Computed values

Compound & Symmetry & Theory & Reflectance at 450 nm [%] & Reflectance at 550 nm [%] & Reflectance at 633 nm [%] & Reflectance at 650 nm [%] \\
\hline
SrMg₁₁Zn & C2/m, monoclinic & r2SCAN & 83 & 83 & 83 & 83 \\
TiRe & Pm-3m, cubic & r2SCAN & 47 & 45 & 43 & 42 \\